Q: What does r2SCAN give for the (210) epsilon-dititanium nitride surface?
A: The electron work function is 3.92 eV.

Task: estimate the r2SCAN result for the (001) Ta9Ir8AuGa2Ge7 surface (space group I-4m2).
Answer: electron work function 4.46 eV

Task: estimate the r2SCAN+rVV10 result for the (010) LiGa6Si surface (space group Imma).
Answer: electron work function 4.64 eV

Task: estimate the r2SCAN result for the (110) PtZn3 surface (space group Pm-3m).
Answer: electron work function 4.65 eV

Task: estimate the r2SCAN result for the (10-10) LuGa3 surface (space group P63/mmc).
Answer: electron work function 4.49 eV

Q: What does r2SCAN give for the (001) SrNbO3 surface (space group Imma)?
A: The electron work function is 2.83 eV.

Task: estimate the r2SCAN+D4 result for the (010) PtAu3H2 surface (space group Cmcm).
Answer: electron work function 4.67 eV

Task: estimate the r2SCAN result for the (131) Sc5Ta2B13 surface (space group Cmcm).
Answer: electron work function 3.82 eV

Q: What does r2SCAN give for the (100) LiNiPdSb surface (space group P4/nmm) (spin-paired calculation)?
A: The electron work function is 4.07 eV.

Q: What does r2SCAN give for the (20-21) Rh3AlBi2 surface (space group P-62m)?
A: The electron work function is 4.35 eV.

Task: estimate the r2SCAN+rVV10 result for the (110) Tl2PtSe2 surface (space group Pbam).
Answer: electron work function 3.47 eV

Task: estimate the r2SCAN+rVV10 result for the (0001) ordered PbAs0.25P0.75 surface (space group R-3).
Answer: electron work function 5.05 eV

Q: What does r2SCAN give for the (103) surface of Ir3AlGe3 (space group P41212)?
A: The electron work function is 4.56 eV.

Q: What does r2SCAN give for the (110) surface of Li4Nd3Ge4 (space group Immm)?
A: The electron work function is 3.20 eV.

Task: estimate the PBEsol result for the (11-20) TiTa3N4 surface (space group P-6m2).
Answer: electron work function 4.62 eV

Q: What does r2SCAN give for the (110) Ti3Co2Cu2Sb4 surface (space group P-4m2) (spin-paired calculation)?
A: The electron work function is 4.03 eV.